Simulation summary

* α-quartz SiO2, zirconium at the silicon position neighboring boron at the silicon position (Zr_Si–B_Si), charge 0, spin 1/2, about C1 symmetry, nucleus: Zr with 5 O at 1.91 to 2.84 Å, part of the defect, 2.06 Å from the atom with the most spin: PBEsol on HSE06 geometries e²qQ/h (⁹¹Zr) 33.4 MHz, net spin within the atom's Voronoi cell 0.005 electrons
* monoclinic HfO2 [P21/c], N on O's site next to Ta on Hf's site, in its lowest form at each charge: DD-r2SCAN (remark: the supercell may bias an open shell's anisotropy; not checked against measurements) biaxial strain coefficient of the formation energy ((001) plane, tensile strain positive) in charge state -1, Fermi energy at the valence-band maximum -25 meV/%, strain sensitivity of the charged-state formation energy at the VBM, q = -1, uniaxial tensile stress along [100], signed per unit tensile strain -61 meV/%